* tetragonal La2RhPt3Sn4 (P-4m2, #115): r2SCAN average Bader charge of La 1.65 e, average Bader charge of Rh -0.79 e, average Bader charge of Pt -1.42 e, average Bader charge of Sn 0.44 e
* monoclinic Sr2Rh3As2 (C2/m, #12): r2SCAN average Bader charge of Sr 1.35 e, average Bader charge of Rh -0.55 e, average Bader charge of As -0.53 e
* orthorhombic Sr3PtAu2 (Cmmm, #65): r2SCAN average Bader charge of Sr 1.36 e, average Bader charge of Pt -1.58 e, average Bader charge of Au -1.24 e
* monoclinic TiV2W2 (P2_1/m, #11): r2SCAN average Bader charge of Ti 1.13 e, average Bader charge of V 0.42 e, average Bader charge of W -0.99 e
* hexagonal Ti6Ga2As (P-62m, #189): r2SCAN average Bader charge of Ti 0.94 e, average Bader charge of Ga -1.77 e, average Bader charge of As -2.12 e
* orthorhombic Sc2SnP (Cmcm, #63): r2SCAN average Bader charge of Sc 1.58 e, average Bader charge of Sn -1.31 e, average Bader charge of P -1.85 e
* orthorhombic La2In (Cmcm, #63): r2SCAN average Bader charge of La 0.71 e, average Bader charge of In -1.42 e
* Mg2ZnTeO6 (R3): r2SCAN average Bader charge of Mg 1.76 e, average Bader charge of Zn 1.39 e, average Bader charge of Te 3.39 e, average Bader charge of O -1.38 e
* orthorhombic Zr4In (Imma, #74): r2SCAN average Bader charge of Zr 0.31 e, average Bader charge of In -1.22 e
* monoclinic Y3RhTe (P2_1/m, #11): r²SCAN+rVV10 average Bader charge of Y 1.45 e, average Bader charge of Rh -2.81 e, average Bader charge of Te -1.54 e
* CaAu6In5 (C2/m): r2SCAN average Bader charge of Ca 1.48 e, average Bader charge of Au -0.84 e, average Bader charge of In 0.71 e
* tetragonal Ni4Cu4Zn (I4/mmm, #139): r2SCAN average Bader charge of Ni -0.06 e, average Bader charge of Cu -0.01 e, average Bader charge of Zn 0.28 e